DFT results

* orthorhombic intermetallic ZrTaW (Imma): DFT-PBEsol enthalpy of formation 0.29 eV per atom